{"formula": "Sc2In2AlN5", "sg": "#166", "case": "R-3m chemical order, 25% hetero-pairs", "xc": "MACE-MPA-0 (machine-learned potential)", "isotropic shear modulus μ (Hill approximation) [GPa]": 104.6, "Hill Young's modulus E_H [GPa]": 265.3, "elastic constant C11 [GPa]": 369.1, "elastic constant C12 [GPa]": 139.6, "elastic constant C13 [GPa]": 93.00, "elastic constant C33 [GPa]": 332.1}
{"formula": "cubic cesium lead trichloride", "xc": "GW (G₀W₀@PBE)", "calculated E_gap [eV]": 3.43}